According to PET-OMat-S (machine-learned potential), Fe2CoIr6 (space group P-31m) (+4.5% biaxial strain in the (0001) plane) has a lowest optical phonon frequency at Γ (imaginary shown as negative) of 51.73 cm⁻¹.